We ran a mean-field microkinetic model on RPBE//rev-vdW-DF2 (worse than guessing on published processes) on thermal ALD of CuAl2 on Al/Cu-terminated θ-CuAl2(101) from Cu(dmap)2, then Al(CH3)3 (doses: 10 Pa for 2 s then 100 Pa for 10 s, with 5 s purges, dmap: 1-dimethylamino-2-propoxide) (remark: this model missed its lab check; the precursor already loosens a ligand as it lands; the model has no sink for the precursor's carbon, so any that stays limits growth; saturation is unsure, as dense layers rebuild the surface; no growth of CuAl2, with solid C favoured; that may be false, as this functional puts deposition too far uphill; the co-reactant alone keeps depositing its own metal) and found that its net Al GPC at 300 °C is 0.00 atoms/nm² and its net Cu GPC at 300 °C is 0.00 atoms/nm².

We ran a mean-field microkinetic model on r2SCAN+rVV10//rev-vdW-DF2 (worse than guessing on published processes) on thermal ALD of CuAl on Al/Cu-terminated η2-CuAl(001) (axes b < c < a) from [CuI]3, then AlH(CH3)2 (doses: 10 Pa for 2 s then 100 Pa for 10 s, with 5 s purges) (remark: this model missed its lab check; growth may be false or begin too cold, as the functionals may put it too far downhill; growth from the precursor alone may be false; unlimited, CVD-like growth from an endless supply of gas, off the film's composition; the co-reactant alone keeps depositing its own metal) and found that its net Al GPC at 300 °C is 39000 atoms/nm², its net Cu GPC at 300 °C is 2600 atoms/nm², its net Al GPC at 400 °C is 970000 atoms/nm² and its net Cu GPC at 400 °C is 40000 atoms/nm².

When thermal ALD of CoAl on Al/Co-terminated CoAl(110) from Co(CO)3(NO), then AlH(CH3)2 (doses: 10 Pa for 2 s then 100 Pa for 10 s, with 5 s purges) is calculated with a mean-field microkinetic model on optB88-vdW//rev-vdW-DF2 (worse than guessing on published processes) (remark: this model missed its lab check; growth from the precursor alone may be false; the model has no sink for the precursor's carbon, so any that stays limits growth; saturation is unsure, as dense layers rebuild the surface; no growth of CoAl, with solid C favoured; that may be false, as this functional puts deposition too far uphill), the net Al GPC at 100 °C is 0.00 atoms/nm² and the net Co GPC at 100 °C is 0.00 atoms/nm².